First-principles data

Calculations on Ga8Cd2Sb8TeS (Pm, no. 6) with PET-OMAD-S (machine-learned potential) yield a G_Hill of 23.59 GPa, an aggregate Young's modulus Y (VRH) of 60.70 GPa, a max. Γ phonon freq. (computed cell) of 304.9 cm⁻¹, a CdGa4Sb4S–CdGa4Sb4Te mixing energy (R3m endmembers as reference) of -0.721 meV/atom, a Poisson's ratio (Voigt–Reuss–Hill average) of 0.286 and a longitudinal sound speed in the polycrystalline material of 3.767 km s⁻¹.

Calculations on a Ti-on-Ta substitution (TiTa) in W7Ta (P-4m2, no. 115) (1 in every 4 substituted) with N12 yield a density of states within about 0.4 eV of the Fermi energy of 0.569 states/eV per atom.